Calculated properties

Within transition-state theory on rev-vdW-DF2//r2SCAN+rVV10, dicobalt hexacarbonyl tert-butylacetylene adsorbed on amorphous Si3N4 with surface densities of 4.3 NH2 and 4.3 NH per nm² (1.16 nm² surface unit cell, gas-phase pressure of 10 Pa) (remark: not checked against measurements; a lower, reacted state exists; one patch of a glass that a learned potential made; the slab has a lower form) is found to have a log10 of the equilibrium fractional coverage by the intact molecule at 250 °C, ignoring reactions of -7.8.
Mo(CO)6 adsorbed on a full inhibitor layer of ethanethiol (bound by EtSH → C2H5S* + ½ H2; 5.0 per nm²) on bare TiN(100) (1.78 nm² cell, gas at 10 Pa) was studied in transition-state theory on rev-vdW-DF2//r2SCAN+rVV10 (remark: not checked against measurements; its electronic state is in doubt; with estimated vibrations), where its log10 of the equilibrium fractional coverage by the intact molecule at 250 °C, ignoring reactions equals -10.4.